Computed values

Crystal  Space group  Theory  Cell volume per atom [Å³ per atom]
TaNi2Pd  I4/mmm  r2SCAN meta-GGA  13.1
cubic GdKRb2Cl6  Fm-3m  r²SCAN+rVV10  34.0